When rhombohedral BiSbTeSe2 (R3m, rhombohedral) is calculated with HSE06, the complexity factor of the holes in HSE06 is 7.6, the hole mass in HSE06, in the lightest direction is 0.13 mₑ, the hole mass in HSE06, in the heaviest direction is 0.29 mₑ, the least vertical distance from the holes' band to the next, near its edge, in HSE06 is 0.48 eV, the assured complexity factor of the holes in HSE06 is 5.4 and the assured density-of-states mass of the holes in HSE06 is 0.50 mₑ.
We ran HSE06 on tetragonal BeCdGe2P4 (I-4, tetragonal) and found that its complexity factor of the holes in HSE06 is 1.2, its hole mass in HSE06, in the lightest direction is 0.41 mₑ, its hole mass in HSE06, in the heaviest direction is 0.45 mₑ, its least vertical distance from the holes' band to the next, near its edge, in HSE06 is 0.06 eV, its assured complexity factor of the holes in HSE06 is 1.2 and its assured density-of-states mass of the holes in HSE06 is 0.49 mₑ.
We ran HSE06 on monoclinic In5S5Cl (P2_1/m, monoclinic) and found that its complexity factor of the holes in HSE06 is 1.7, its hole mass in HSE06, in the lightest direction is 0.65 mₑ, its hole mass in HSE06, in the heaviest direction is 2.42 mₑ, its least vertical distance from the holes' band to the next, near its edge, in HSE06 is 0.25 eV, its assured complexity factor of the holes in HSE06 is 1.7 and its assured density-of-states mass of the holes in HSE06 is 1.70 mₑ.
When GaGeSe (R-3m) is calculated with HSE06, the complexity factor of the holes in HSE06 is 2.2, the hole mass in HSE06, in the lightest direction is 0.21 mₑ, the hole mass in HSE06, in the heaviest direction is 0.43 mₑ, the least vertical distance from the holes' band to the next, near its edge, in HSE06 is 0.01 eV, the assured complexity factor of the holes in HSE06 is 2.2 and the assured density-of-states mass of the holes in HSE06 is 0.54 mₑ.
We ran HSE06 on orthorhombic strontium calcium germanide (SrCaGe) (Pnma, orthorhombic) and found that its complexity factor of the holes in HSE06 is 4.1, its hole mass in HSE06, in the lightest direction is 0.25 mₑ, its hole mass in HSE06, in the heaviest direction is 3.91 mₑ, its least vertical distance from the holes' band to the next, near its edge, in HSE06 is 0.08 eV, its assured complexity factor of the holes in HSE06 is 4.1 and its assured density-of-states mass of the holes in HSE06 is 1.27 mₑ.
When orthorhombic Sr2Ge is calculated with HSE06, the complexity factor of the holes in HSE06 is 3.6, the hole mass in HSE06, in the lightest direction is 0.21 mₑ, the hole mass in HSE06, in the heaviest direction is 2.95 mₑ, the least vertical distance from the holes' band to the next, near its edge, in HSE06 is 0.03 eV, the assured complexity factor of the holes in HSE06 is 3.6 and the assured density-of-states mass of the holes in HSE06 is 1.21 mₑ.
When monoclinic gallium aluminum telluride (Ga2AlTe3) (C2/m, monoclinic) is calculated with HSE06, the complexity factor of the holes in HSE06 is 2.9, the hole mass in HSE06, in the lightest direction is 0.38 mₑ, the hole mass in HSE06, in the heaviest direction is 3.53 mₑ, the least vertical distance from the holes' band to the next, near its edge, in HSE06 is 0.10 eV, the assured complexity factor of the holes in HSE06 is 2.9 and the assured density-of-states mass of the holes in HSE06 is 1.56 mₑ.
When tetragonal Cd2OTe (I-42d, tetragonal) is calculated with HSE06, the complexity factor of the holes in HSE06 is 2.6, the hole mass in HSE06, in the lightest direction is 1.00 mₑ, the hole mass in HSE06, in the heaviest direction is 2.09 mₑ, the least vertical distance from the holes' band to the next, near its edge, in HSE06 is 0.32 eV, the assured complexity factor of the holes in HSE06 is 2.6 and the assured density-of-states mass of the holes in HSE06 is 2.92 mₑ.
We ran HSE06 on tetragonal silver beryllium tin sulfide (Ag2BeSnS4) (I-4, tetragonal) and found that its complexity factor of the holes in HSE06 is 2.0, its hole mass in HSE06, in the lightest direction is 1.04 mₑ, its hole mass in HSE06, in the heaviest direction is 1.25 mₑ, its least vertical distance from the holes' band to the next, near its edge, in HSE06 is 0.17 eV, its assured complexity factor of the holes in HSE06 is 1.6 and its assured density-of-states mass of the holes in HSE06 is 1.49 mₑ.
We ran HSE06 on tetragonal lithium beryllium phosphide (LiBeP) (P4/nmm, tetragonal) and found that its complexity factor of the holes in HSE06 is 8.3, its hole mass in HSE06, in the lightest direction is 0.31 mₑ, its hole mass in HSE06, in the heaviest direction is 0.91 mₑ, its least vertical distance from the holes' band to the next, near its edge, in HSE06 is 0.04 eV, its assured complexity factor of the holes in HSE06 is 6.4 and its assured density-of-states mass of the holes in HSE06 is 1.37 mₑ.
We ran HSE06 on orthorhombic zinc beryllium sulfide (ZnBe2S3) (Fdd2, orthorhombic) and found that its complexity factor of the holes in HSE06 is 1.6, its hole mass in HSE06, in the lightest direction is 0.55 mₑ, its hole mass in HSE06, in the heaviest direction is 1.59 mₑ, its least vertical distance from the holes' band to the next, near its edge, in HSE06 is 0.00 eV, its assured complexity factor of the holes in HSE06 is 1.6 and its assured density-of-states mass of the holes in HSE06 is 1.12 mₑ.
We ran HSE06 on tetragonal lithium cadmium titanium oxide (Li2CdTiO4) (I-42m, tetragonal) and found that its complexity factor of the holes in HSE06 is 3.5, its hole mass in HSE06, in the lightest direction is 1.72 mₑ, its hole mass in HSE06, in the heaviest direction is 7.66 mₑ, its least vertical distance from the holes' band to the next, near its edge, in HSE06 is 0.49 eV, its assured complexity factor of the holes in HSE06 is 3.5 and its assured density-of-states mass of the holes in HSE06 is 5.38 mₑ.
When defect chalcopyrite HgAl2S4 is calculated with HSE06, the complexity factor of the holes in HSE06 is 4.3, the hole mass in HSE06, in the lightest direction is 2.07 mₑ, the hole mass in HSE06, in the heaviest direction is 2.36 mₑ, the least vertical distance from the holes' band to the next, near its edge, in HSE06 is 0.00 eV, the assured complexity factor of the holes in HSE06 is 3.7 and the assured density-of-states mass of the holes in HSE06 is 4.62 mₑ.
When tetragonal In2TeS2 (I4_1md, tetragonal) is calculated with HSE06, the complexity factor of the holes in HSE06 is 0.6, the hole mass in HSE06, in the lightest direction is 1.74 mₑ, the hole mass in HSE06, in the heaviest direction is 2.95 mₑ, the least vertical distance from the holes' band to the next, near its edge, in HSE06 is 0.14 eV, the assured complexity factor of the holes in HSE06 is 0.6 and the assured density-of-states mass of the holes in HSE06 is 1.08 mₑ.
We ran HSE06 on orthorhombic ZnInON (Pca2_1, orthorhombic) and found that its complexity factor of the holes in HSE06 is 1.9, its hole mass in HSE06, in the lightest direction is 1.24 mₑ, its hole mass in HSE06, in the heaviest direction is 14.62 mₑ, its least vertical distance from the holes' band to the next, near its edge, in HSE06 is 0.02 eV, its assured complexity factor of the holes in HSE06 is 1.8 and its assured density-of-states mass of the holes in HSE06 is 2.66 mₑ.
When AgCd2InS4 (Cm) is calculated with HSE06, the complexity factor of the holes in HSE06 is 2.9, the hole mass in HSE06, in the lightest direction is 0.33 mₑ, the hole mass in HSE06, in the heaviest direction is 13.88 mₑ, the least vertical distance from the holes' band to the next, near its edge, in HSE06 is 0.16 eV, the assured complexity factor of the holes in HSE06 is 2.6 and the assured density-of-states mass of the holes in HSE06 is 1.57 mₑ.
When AgZnInSe3 (Cm) is calculated with HSE06, the complexity factor of the holes in HSE06 is 4.4, the hole mass in HSE06, in the lightest direction is 0.23 mₑ, the least vertical distance from the holes' band to the next, near its edge, in HSE06 is 0.35 eV, the assured complexity factor of the holes in HSE06 is 3.2 and the assured density-of-states mass of the holes in HSE06 is 1.14 mₑ.
We ran HSE06 on cubic tin nitride (SnN2) (Pa-3, cubic) and found that its complexity factor of the holes in HSE06 is 4.2, its hole mass in HSE06, in the lightest direction is 0.59 mₑ, its hole mass in HSE06, in the heaviest direction is 0.59 mₑ, its least vertical distance from the holes' band to the next, near its edge, in HSE06 is 0.00 eV, its assured complexity factor of the holes in HSE06 is 4.2 and its assured density-of-states mass of the holes in HSE06 is 1.54 mₑ.
We ran HSE06 on tetragonal AgIn2AsS2 (I-4m2, tetragonal) and found that its complexity factor of the holes in HSE06 is 1.0, its hole mass in HSE06, in the lightest direction is 0.60 mₑ, its hole mass in HSE06, in the heaviest direction is 0.86 mₑ, its least vertical distance from the holes' band to the next, near its edge, in HSE06 is 0.04 eV, its assured complexity factor of the holes in HSE06 is 1.0 and its assured density-of-states mass of the holes in HSE06 is 0.68 mₑ.
We ran HSE06 on orthorhombic In3AsSe2S (Pmn2_1, orthorhombic) and found that its complexity factor of the holes in HSE06 is 3.4, its hole mass in HSE06, in the lightest direction is 0.38 mₑ, its least vertical distance from the holes' band to the next, near its edge, in HSE06 is 0.02 eV, its assured complexity factor of the holes in HSE06 is 3.4 and its assured density-of-states mass of the holes in HSE06 is 2.27 mₑ.
When HgCdO2 (C2/m) is calculated with HSE06, the complexity factor of the holes in HSE06 is 3.2, the hole mass in HSE06, in the lightest direction is 0.83 mₑ, the hole mass in HSE06, in the heaviest direction is 6.33 mₑ, the least vertical distance from the holes' band to the next, near its edge, in HSE06 is 0.13 eV, the assured complexity factor of the holes in HSE06 is 1.8 and the assured density-of-states mass of the holes in HSE06 is 1.73 mₑ.
When orthorhombic strontium praseodymium indium telluride (Sr2PrInTe5) (Cmc2_1, orthorhombic) (carriers: both) is calculated with HSE06 (remark: without spin-orbit coupling), the complexity factor of the holes in HSE06 is 2.4, the assured complexity factor of the holes in HSE06 is 2.4 and the least vertical distance from the holes' band to the next, near its edge, in HSE06 is 0.00 eV.
When triclinic SrAs2S4 (P1, triclinic) is calculated with HSE06, the complexity factor of the holes in HSE06 is 1.8, the hole mass in HSE06, in the lightest direction is 0.86 mₑ, the hole mass in HSE06, in the heaviest direction is 3.83 mₑ, the least vertical distance from the holes' band to the next, near its edge, in HSE06 is 0.48 eV, the assured complexity factor of the holes in HSE06 is 1.6 and the assured density-of-states mass of the holes in HSE06 is 1.94 mₑ.
We ran HSE06 on YIn3S6 (P21/m) and found that its complexity factor of the holes in HSE06 is 2.5, its hole mass in HSE06, in the lightest direction is 0.90 mₑ, its hole mass in HSE06, in the heaviest direction is 5.77 mₑ, its least vertical distance from the holes' band to the next, near its edge, in HSE06 is 0.22 eV, its assured complexity factor of the holes in HSE06 is 2.5 and its assured density-of-states mass of the holes in HSE06 is 2.58 mₑ.